Q: What does r²SCAN+SOC give for a Sn_In center (site 3 of 5) in In5N3P2 in Cm (1 out of 15) (remark: doubtful: it includes the strain energy of another functional's geometry)?
A: The energy of substitution is 0.47 eV.

Q: What does r²SCAN+rVV10 give for Y substituting for In in In2Ge2O7 in Fd-3m (1 in 8) (remark: doubtful: it includes the strain energy of another functional's geometry)?
A: The energy of substitution is -5.53 eV.